First-principles data

Calculations on NbTa5C4 (No. 12) with DFT (r2SCAN) yield an elastic constant C46 of -31.0 GPa.
With hybrid DFT (HSE06), we obtain for Cs2NiBr5 (I4mm) a theoretical direct band gap of 0.98 eV.
With DFT (r2SCAN), we obtain for Mn2LaGeP (No. 107) an elastic constant C11 of 167 GPa, an elastic constant C12 of 37.8 GPa, an elastic constant C13 of 45.4 GPa, an elastic constant C33 of 94.1 GPa, an elastic constant C44 of 59.4 GPa and an elastic constant C66 of 65.6 GPa.
With DFT (r2SCAN), we obtain for NbHfMg14 (No. 38) a net magnetization of 0.00 μ_B/atom.